{"formula": "tetragonal YBa₂Cu₃O₆", "xc": "MACE-MPA-0 (machine-learned potential)", "E_f [eV atom⁻¹]": -2.02}
{"formula": "InHSe", "sg": "P1̄, triclinic", "xc": "RPA@r2SCAN", "remark": "doubtful: it includes the strain energy of another functional's geometry", "E_f [eV atom⁻¹]": -0.39}
{"formula": "Cu₂HgGeSe₃Te", "sg": "Aem2, orthorhombic", "xc": "BEEF-vdW", "remark": "doubtful: it includes the strain energy of another functional's geometry", "E_f [eV atom⁻¹]": -0.16}
{"formula": "Ca₆Si₂NF", "sg": "Fm3̄m, cubic", "xc": "DFT-HSE06", "remark": "doubtful: it includes the strain energy of another functional's geometry", "E_f [eV atom⁻¹]": -1.12}
{"formula": "MnNiN₂", "sg": "I4̄2d, tetragonal", "xc": "RPA@r2SCAN", "E_f [eV atom⁻¹]": 0.07}
{"formula": "Ti₄FeCu₃", "sg": "P4/mmm, tetragonal", "xc": "DFT-PBEsol", "E_f [eV atom⁻¹]": -0.14}
{"formula": "PtZnPb2O6", "sg": "R3", "case": "R3 order with 40% unlike pairs", "xc": "MACE-MPA-0 (machine-learned potential)", "E_f [eV atom⁻¹]": -1.05}
{"formula": "VAgCd₂", "sg": "P4/mmm, tetragonal", "xc": "LAK", "E_f [eV atom⁻¹]": 0.15}
{"formula": "TiTaCr", "sg": "Imma, orthorhombic", "xc": "DFT-PBEsol", "E_f [eV atom⁻¹]": -0.02}
{"formula": "Sc₅Co₄Ge", "sg": "P4/mmm, tetragonal", "xc": "PET-OMat-S (machine-learned potential)", "E_f [eV atom⁻¹]": -0.42}
{"formula": "RuPdSb", "sg": "F4̄3m, cubic", "xc": "RPA@r2SCAN", "E_f [eV atom⁻¹]": -0.06}
{"formula": "ZrAuF₆", "sg": "Fm3̄m, cubic", "xc": "DFT-r2SCAN", "E_f [eV atom⁻¹]": -2.74}